DFT results

| formula | space group | system | expt. | theory | remark | electron affinity χ [eV] |
|---|---|---|---|---|---|---|
| delafossite CuGaO2 | R-3m | (11-20) surface, 4.5 Å film | - | r2SCAN | - | 3.86 |
| GaTe | - | sheet | - | PBE+D3(BJ) | - | 3.87 |
| hexagonal MoSSe | P6_3mc, no. 186 | nanosheet, 2-layer slab | - | HSE06@PBE | doubtful | 4.64 |
| baddeleyite-type TiO2 | P2_1/c, no. 14 | (100) face, t_film = 14.1 Å | TiO2 (rutile, P42/mnm): electron affinity = 3.9 eV (approximate) | PBEsol | - | 5.33 |